Simulation summary

Calculations on B at the Σ5 (001) twist boundary in body-centred cubic W (most favorable interstitial site, 1 solute per 1.00 nm² of boundary) with r2SCAN (remark: this method missed its lab check) yield an E$_{seg}$ relative to an interstitial site in bulk W (negative if bound) of -4.51 eV.